First-principles data

Crystal, Symmetry, System, Functional, Remark, Work function φ [eV]
ZrAgAl, Cmcm, "(100) surface, 9.3 Å film", DFT (LDA), -, 3.41
YbCu2Si2 (100), I4/mmm, 5.9 Å film, v2-sregTM, -, 4.25
AlB2P2As (100), I-4m2, 5.2 Å film, DFT-PBEsol, doubtful: the cell's symmetry or starting geometry may have kept it from a lower structure, 5.15
Zr3CuAl3Si2, P-62m, "(10-10) surface, 5.8 Å film", DFT-PBEsol, -, 3.54
Ta2AuAl (110), P4/mmm, 4.0 Å film, DFT-PBEsol, -, 4.18
NbRhCuIn (110), F-43m, 8.9 Å film, DFT-PBEsol, -, 4.38
CaAu3Sn3 (010), P21/m, 7.0 Å film, DFT-PBEsol, -, 4.09
BaPtPdIn2 (100), P4/nmm, 9.5 Å film, MS0, "doubtful: the cells may differ in a second way, such as a distortion that only some of them made, so their differences needn't come from the stated change", 3.40
CoAl12 (001), Im-3, 7.4 Å film, DFT-r2SCAN, -, 4.06
Ca2Pt2Cd, -, "(010)-oriented film, about 9 Å thick, with Pd for the outermost Pt", DFT-PBEsol, -, 3.36
Hf3NiGe2 (100), Pnma, 15.9 Å film, DFT-PBEsol, -, 4.30
CoAu3Cu2Sn6 (100), C2/m, 19.4 Å film, DFT-PBEsol, -, 4.70
Sr3Ga4, Immm, "(010) surface, 11.8 Å film", DFT-HSE06, -, 3.16
MoNi5 (10-10), P-62m, 3.8 Å film, r²SCAN+rVV10, -, 4.92
VTc (110), Pm-3m, 4.2 Å film, r²SCAN+SOC, -, 4.54
V5Cr4Zn, P4/mmm, "(101) surface, 8.6 Å film", DFT-PBEsol, -, 3.93
Sc3Se, -, "(001)-oriented film, about 8 Å thick, with Al for the outermost Sc", DFT-PBEsol, -, 4.04
TiAl12 (001), Im-3, 3.8 Å film, MS1, -, 4.14
BaAuSn (11-20), P-6m2, 4.9 Å film, DFT-HSE06, doubtful, 3.38
In2TeS4 (100), I4/m, 3.6 Å film, DFT-PBEsol, -, 6.20
Ba2Au (100), I4/mcm, 15.7 Å film, DFT-r2SCAN, -, 2.26
β-antimony dioxide (001), -, 9.1 Å film, DFT-r2SCAN, -, 5.42
InGaSeTe, -, "Bi-on-Se substitution in a sheet, 1 in 9", DFT-r2SCAN, doubtful, 5.68
V3WRu2, Cmmm, "(010) surface, 19.1 Å film", DFT (LDA), -, 4.98
HfTiNi2 (010), P21/m, 5.9 Å film, MS1, -, 3.96
Mg3Zr4, P63/m, "(0001) surface, 5.0 Å film", mBEEF, -, 3.78
Co5NiAl6 (100), P2/m, 18.0 Å film, DFT-r2SCAN, -, 4.91
Sc4PdGa3 (110), P4/mmm, 9.4 Å film, DFT-PBEsol, -, 3.81
RuPt4Pd3 (100), I4/mmm, 3.9 Å film, DFT-r2SCAN, -, 5.41
PdNiSn (100), P21/m, 7.7 Å film, DFT-PBEsol, -, 4.50
U2RhC2 (001), I4/mmm, 6.2 Å film, optB86b-vdW, -, 3.26
Y2CuAl3, P3m1, "(11-20) surface, 8.9 Å film", r²SCAN+D3(BJ)-ATM, -, 3.90